Calculated properties

* LaNi4Cu in F-43m: SevenNet-0 (machine-learned potential) lowest optical phonon at the zone centre (negative if imaginary) 45.84 cm⁻¹
* Mo1 N2 V1 in P312, no. 149: PET-OMat-S (machine-learned potential) lowest optical phonon at the zone centre (negative if imaginary) 162.9 cm⁻¹
* tetragonal molybdenum monoboride: r²SCAN lowest optical phonon at the zone centre (negative if imaginary) 163.4 cm⁻¹
* orthorhombic perovskite potassium metaniobate, biaxial ε_∥ = +1.6%, (010) plane: r²SCAN lowest optical phonon at the zone centre (negative if imaginary) -179.8 cm⁻¹, mean electronic relative permittivity 4.844, long-wavelength refractive index (mean over directions) 2.201 [observed: unstrained KNbO3 (Amm2): electronic permittivity = 4.69, refractive index = 2.2 (single crystal, at 633 nm)]